First-principles data

the aqueous equilibrium [Co(H2O)6]²⁺ + C3H3N2⁻ ⇌ [Co(C3H4N2)(OH)(H2O)4]⁺ + H2O, ligand, in any protonation state: pyrazole | r2SCAN-D4/SMD//B3LYP-D4 with 12 explicit outer waters (remark: the same calculation in ωB97M-V/SMD missed its lab check; the method's mean absolute error on like measurements is 1.9 log units) | log10 of the stability constant at 25 °C 9.2
Ta substituting for Ru in amorphous Ru50Ta50, unweighted average over sites | r2SCAN (remark: not checked against measurements; a learned potential made the glass; only 2 sites gave a value; sites were chosen for an easy hop of the host's atom) | solute–vacancy binding energy for an adjacent Ru vacancy (positive = attraction) -0.04 eV | barrier to jump into a neighbouring Ru vacancy 0.45 eV
4H-SiC, boron interstitial, 4H, q = +1, without phonon-carrier scattering, isotropic average | HSE06 (partly with r2SCAN force constants) + T-matrix and Boltzmann transport (remark: the same calculation in r2SCAN missed its lab check on dopants that give free carriers; the defect's scattering is probably a little low; from a small supercell, whose images affect the defect strongly) | threshold defect concentration (10% decrease in lattice thermal conductivity κ_lat, 300 K) 9.5e+18 cm⁻³ | threshold defect concentration (50% decrease in lattice thermal conductivity κ_lat, 300 K) 2.1e+20 cm⁻³
bare Cu(111), inhibitor layer of butylamine (bound by BuNH2 → C4H10N* + ½ H2), 1.48 nm² cell | RPBE//r2SCAN+rVV10 (remark: r2SCAN+rVV10 missed its lab check on layers' densities and losses; the full layer is unfavourable at 200 °C and 100 Pa) | ΔE per molecule added, θ = 5.4 → 6.1 nm⁻² 0.82 eV | ΔE per molecule added, θ = 6.1 → 6.7 nm⁻² 6.07 eV
isolated Na⁰–K⁰ atom pair, lowest-energy state found, zero impact parameter, as a function of c.m. collision energy | scalar-relativistic r2SCAN (remark: not checked against measurements) | classical turning point at 1000 eV 0.4011 Å | classical turning point at 3000 eV 0.2428 Å
an O vacancy near the interface of amorphous SiO2 on amorphous InGaZnO4 (model 2), 1.3 Å into the amorphous InGaZnO4 from interface 2, total charge 0, reaction: the O vacancy + H2 → 2 H on its cations | r2SCAN+rVV10 (remark: one path at one site in one model; an end point may not be fully relaxed; not checked against measurements) | final-state energy relative to the isolated neutral site and gas-phase H2 0.16 eV
amorphous Ga2O3, Ga atom (neighbours O at 1.93, 1.94, 2.00 and 2.05 Å; H at 1.65 Å; nearest metal Ga at 2.96 Å; 1.65 Å from the defect) at an O vacancy holding one H (charge +1; as H on metal; the missing O was bonded to 3 Ga; nearest metals Ga at 1.7 Å, Ga at 1.8 Å, Ga at 2.4 Å, Ga at 3.0 Å and Ga at 3.1 Å) | LAK ΔSCF on r2SCAN geometries (remark: not checked against measurements; a learned potential made the glass; includes a lasting rearrangement of the glass; without the cell's charged background, about 0.2 eV higher per unit of positive charge) | Ga 2p binding energy relative to the average for gallium in the defect-free film 0.28 eV
cubic BAs (F-43m), nickel at the boron position, q = -1, S = 2/2, without phonon–carrier scattering, n_def = 1×10²⁰ cm⁻³ | HSE06 (partly with r2SCAN force constants) + T-matrix and Boltzmann transport (remark: the same calculation in r2SCAN missed its lab check on dopants that give free carriers; leaves out scattering by the defect's spin or reorientation; from a small supercell, whose images affect the defect strongly; rough, as an atom is too loosely held to be harmonic) | average phonon-defect relaxation rate 1/τ at 1.5 THz, force-constant change only 38 ns⁻¹ | average phonon-defect relaxation rate 1/τ at 2 THz, force-constant change only 33 ns⁻¹ | average phonon-defect relaxation rate 1/τ at 3 THz, force-constant change only 30 ns⁻¹ | average phonon-defect relaxation rate 1/τ at 4 THz, force-constant change only 58 ns⁻¹ | average phonon-defect relaxation rate 1/τ at 6 THz, force-constant change only 73 ns⁻¹ | average phonon-defect relaxation rate 1/τ at 8 THz, force-constant change only 65 ns⁻¹
Si(110) slab with H atoms on the remaining surface sites, band of the Si-H stretch of SiH3 bonded to Ge (one mode per cell) at the reacting site before the step SiH3* → SiH* + H2(g) (at two bonded surface atoms (Ge-SiH3 and Ge-H)), 1.3 nm² surface cell | rev-vdW-DF2 | average bond length for the stretching mode 1.491 Å
α-GaN, sodium at the gallium position, charge 0, spin 1, about Cs symmetry, nucleus: Ga with 4 N at 1.93 to 1.94 Å, 1.94 Å from the atom with the most spin, mean of 2 alike, the lower in isotropic coupling's size of 2 such | r2SCAN on HSE06 geometries (remark: the isotropic part lacks core polarization; in a test radical the isotropic part was over 25% off the all-electron value) | isotropic hyperfine parameter a(⁶⁹Ga) -47.4 MHz | dipolar hyperfine coupling T(⁶⁹Ga) (A∥ = A_iso + 2T) 0.74 MHz
SiF adsorbed on the Si-terminated C54-TiSi2(111) surface precovered with 8.8 Si atoms/nm², supercell area of 1.36 nm² | rev-vdW-DF2 (remark: this method missed its lab check on clean surfaces; an adsorbed state may be short-lived) | change in adsorption energy relative to the clean surface (positive = weaker binding) 0.29 eV
tetragonal PbTiO3 (P4mm), niobium at the titanium position | DD-RSH-CAM (remark: this method missed its lab check on levels) | emission bandwidth at 300 K for hole capture by a center of charge 0 0.72 eV
zinc-blende BP (F-43m), molybdenum at the boron position, q = -1 | r2SCAN | onsite force constant Φii of the molybdenum atom along any direction 29.7 eV/Å²
gaseous TiCl4(NMe3)⁺, doublet, in loosely held pieces, cation of: tetrachloro(trimethylamine)titanium | ωB97X-D3(BJ) | zero-point energy 3.443 eV
otherwise clean Si0.5Ge0.5(001)(2×1) of an unrelaxed epilayer lattice-locked to silicon, −2.0% biaxial strain, reaction Cl* + H* → HCl(g) (recombinative desorption) at neighbouring atoms of two dimers in one row (Ge-Cl and Ge-H), 2.36 nm² supercell | r2SCAN+rVV10 (remark: this method missed its lab check on barriers; one random arrangement of the alloy; the saddle may be that of another motion) | E_act 1.39 eV | Ea,rev (from adsorbed products) 0.10 eV | maximum uphill energy along the full pathway through desorption, from any state to any later one 1.73 eV
N vacancy close to the Si3N4/Al0.25Ga0.75N interface for the two polar orientations of Al0.25Ga0.75N, 3.4 Å into the amorphous Si3N4 from interface 1, the metal face, (0001), of Al0.25Ga0.75N against Si3N4, at a site bonded to 3 Si | HSE06 (remark: one site in one model; this method missed its lab check) | A_iso(29Si) of the atom with the highest spin population, q = 0 -851.5 MHz
α-quartz SiO2 (P3221), Al on Si's site next to C on Si's site, charge 0, C1 symmetry, local vibrational mode: the 2nd highest of 2 | HSE06 at r2SCAN's lattice (remark: its lab check passed, but had no case like this) | harmonic vibrational wavenumber 1448 1/cm
aqueous oxidation of the Si-As bond of SiH2(OH)-AsH2 (a cluster model of arsenic-doped silicon) by H2O2, 3 additional explicit water molecules, 1 M etchant, stepwise oxidation | LC-ωPBE-D3(BJ)/SMD//B3LYP-D4 (remark: this method missed its lab check; the change with temperature is unreliable) | lg(k/s⁻¹) per bond from Eyring theory at 80 °C and c(etchant) = 1 mol/L -5.6
gas-phase ion-pair formation e⁻ + SnCl3(NHMe) → SnCl2(NHMe)⁺ + Cl⁻ + e⁻ | r2SCAN-D4//ωB97X-D3(BJ) (remark: not checked against measurements) | thermochemical reaction threshold ΔE(0 K) 7.83 eV
surface reaction Rh(CH3)Cl2* + H* ⟶ RhCl2* + CH4* on the Al/Rh-terminated RhAl(110) slab | harmonic transition-state theory on optB88-vdW//rev-vdW-DF2 (remark: the same calculation in rev-vdW-DF2 missed its lab check on barriers) | log10(kf/s⁻¹) at 200 °C, per site at unit coverages 5.6 | log10(kf/s⁻¹) at 300 °C, per site at unit coverages 7.0 | log10(kf/s⁻¹) at 400 °C, per site at unit coverages 8.0 | log10 of the backward rate constant in site⁻¹ s⁻¹ at 300 °C and unit coverages 0.6
aqueous equilibrium [Co(H2O)6]³⁺ + C6H5O7³⁻ ⇌ [Co(C6H5O7)(H2O)3] + 3 H2O, ligand, in any protonation state: citrate | PBE0-D3(BJ)/SMD//B3LYP-D4 with no outer waters (remark: the same calculation in ωB97M-V/SMD missed its lab check; the method's mean absolute error on like measurements is 8.8 log units) | log10 of the stability constant at 25 °C 47.8
solid Zr(C15H27NSi)(C5H5)(Me) (C15H27NSi has SMILES Cc1c(C)c(C)[c-]([Si](C)(C)[N-]C(C)(C)C)c1C), molecular crystal, space group Pna21, 4 formula units per primitive cell, an ordered model of a disordered crystal | rev-vdW-DF2 | average zirconium–nitrogen bond length 2.160 Å | average zirconium–carbon bond length 2.527 Å | shortest intermolecular carbon–hydrogen contact distance 2.60 Å | smallest intermolecular H–H separation 2.03 Å | smallest intermolecular C–C separation 3.27 Å
amorphous Si3N4 with 4.3 NH2 and 4.3 NH per nm², reaction Mo(CO)6 → MoC6O6(NH2)* (in which the surface's Si-N bond parts, with what it took from the surface in brackets), 1.16 nm² cell, gas at 10 Pa | transition-state theory on optB88-vdW//r2SCAN+rVV10 (remark: r2SCAN+rVV10 missed its lab check on sticking probabilities; its edge-sharing tetrahedra may be unusually reactive; one patch of a glass that a learned potential made; the product can fall back, so it assumes a further step that takes 1 s; the slab has a lower form; with estimated vibrations) | log10 of the net rate per site in s⁻¹ at 150 °C, ignoring competing reactions -11.9 | log10 of the net rate per site in s⁻¹ at 250 °C, ignoring competing reactions -9.7 | log10 of the net rate per site in s⁻¹ at 350 °C, ignoring competing reactions -8.7 | log10 of the net rate per site in s⁻¹ at 450 °C, ignoring competing reactions -9.2
Ta5Sb4 (I4/m), relaxed using the r2SCAN functional | r2SCAN + Boltzmann transport with a constant relaxation time (remark: this method missed its lab check on Hall coefficients for a constant mean free path; a component's sign depends on the scattering that is assumed) | low-field ordinary Hall constant at 295 K for a field applied along the a direction (positive if hole-like) -1.49 ×10⁻¹⁰ m³/C | low-field ordinary Hall coefficient RH at 295 K for B ∥ c -14.2 ×10⁻¹⁰ m³/C | ordinary ⟨RH⟩ (295 K, B → 0, orientation average) -5.72 ×10⁻¹⁰ m³/C